DFT results

1. orthorhombic Ti2NbCo9 (Cmmm), +3.6% uniaxial strain along [100], other dimensions held: PET-MAD-S 1.6 (machine-learned potential) E_strained − E_unstrained 16.61 meV/atom, axial stress under uniaxial loading (tensile positive) 12.46 GPa
2. orthorhombic Ta5WC6 (Cmmm), -0.5% uniaxial strain along [001]: DFT (PBE) atomic volume 11.0 Å^3/atom
3. rhombohedral BiFeO3 (R3c), -1% biaxial strain in the (0001) plane: DFT (PBE) (remark: not the ground state) calculated energy band gap 0.00 eV
4. Ti2CrN3 (P-3m1), +4.5% uniaxial strain along [0001]: DFT (PBE) strain averaged over the two transverse directions -0.988 %
5. monoclinic Ir2Ni6TaSi3 (Pm): DFT-LDA electronic density of states near the Fermi level (within about 0.4 eV) 0.499 states/eV per atom
6. cubic ScPb2AsO6 (Fm-3m): DFT (PBE) m_h* (harmonic average over directions) 0.555 m₀
7. trigonal Ni3AgIn6 (P3m1), -3.6% biaxial strain in the (11-20) plane: LAK electronic density of states near the Fermi level (within about 0.2 eV) 0.247 states/eV per atom
8. Sc3InN4 (R-3m), -4.5% uniaxial strain along [0001]: DFT (PBEsol) m_h* (harmonic average over directions) 0.589 m₀, E_strained − E_unstrained 26.28 meV/atom, axial stress under uniaxial loading (tensile positive) -15.71 GPa
9. hexagonal GaB2N3 (P-6m2): MACE-MPA-0 (machine-learned potential) (remark: doubtful: it includes the strain energy of another functional's geometry) ΔE_f -0.35 eV atom⁻¹
10. Pd6GaAl (P4/mmm), at 1.5 GPa: DFT (PBE) electronic density of states near the Fermi level (within about 0.2 eV) 0.796 states/eV per atom
11. ordered WTe0.5Se1.5, 2D slab: DFT (PBEsol) (remark: doubtful) EA 3.74 eV
12. cubic KLiVF6 (F-43m): PET-OMat-S (machine-learned potential) atomic volume 14.2 Å^3/atom
13. monoclinic TaSbO5 (Pm): DFT (PBE) m_h* (harmonic average over directions) 2.086 m₀, Voigt–Reuss–Hill shear modulus 64.62 GPa, Hill Young's modulus E_H 172.9 GPa, Poisson's ratio (Hill) 0.338, aggregate compressional wave velocity V_P 6.403 km s⁻¹
14. corundum (Al2O3), at 15 GPa: HSE06@PBE calculated energy band gap 8.67 eV [expt.: Al2O3 (α, R-3c) at ambient pressure: band gap 8.8 eV (300 K)]
15. K2CdSe2O6 (R-3m), +0.5% biaxial strain in the (0001) plane: DFT (PBE) low-frequency dielectric constant 11.7
16. ZnGeN2 (R3m), at 6 GPa: PET-OMAD-S+D3(BJ) (machine-learned potential) lowest zone-centre optic mode frequency (negative when imaginary) 113.1 cm-1